First-principles data

orthorhombic YFeAl$_{4}$(001) [Pmma], 6.7 Å thin film; mBEEF; calculated band gap E$_{g}$: 0.00 eV
Ir2AuSi2 [I4/mmm], (101) surface, 10.4 Å film; GGA-PBEsol; density of states within about 0.2 eV of the Fermi energy: 0.275 states/eV per atom
monoclinic TiSiO$_{4}$ [P2$_{1}$/c]; HSE; atomic volume: 9.0 Å³/atom
monoclinic PdNb$_{2}$S$_{2}$Se$_{4}$ [C2/m], neutral Se vacancy (VSe) (next to 2 Nb and 1 Pd), 27-atom simulation cell; HSE; density of states within about 0.4 eV of the Fermi energy: 0.269 states/eV per atom
triclinic Zr$_{2}$SO$_{3}$I$_{4}$ [P1]; PBE0; calculated band gap E$_{g}$: 3.82 eV
tetragonal Ti$_{3}$Pt$_{2}$Ga [P4/mmm]; TASK; density of states within about 0.4 eV of the Fermi energy: 0.831 states/eV per atom
ScGeBiTe4 [R3m], sheet, 1 layer; rev-vdW-DF2; calculated band gap E$_{g}$: 0.90 eV
cubic K$_{2}$LaO$_{6}$I [Fm$\bar{3}$m]; SevenNet-0 (machine-learned potential); E$_{form}$: -1.76 eV/atom
hexagonal Pd$_{6}$SnTe$_{2}$(10$\bar{1}$0) [P$\bar{6}$2m], 6.4 Å thin film; GGA-PBEsol; ⟨d$_{NN}$⟩: 2.640 Å; slab thickness between the outermost nuclei: 4.426 Å; shortest nearest-neighbor distance: 2.609 Å
rhombohedral Li$_{2}$MgCoF$_{6}$ [R3]; r2SCAN+rVV10; maximum local spin moment: 2.687 μ_B
hexagonal Ti$_{4}$SnSiN$_{2}$ [P$\bar{6}$m2]; r2SCAN-L; density of states within about 0.4 eV of the Fermi energy: 0.588 states/eV per atom
hexagonal Co$_{4}$PdNi [P$\bar{6}$m2]; PBEsol+DMFT; largest long-lived d-shell local moment in the paramagnetic state: 1.036 μ_B; largest instantaneous d-shell magnetic moment: 1.696 μ_B; quasiparticle mass enhancement 1/Z: 2.400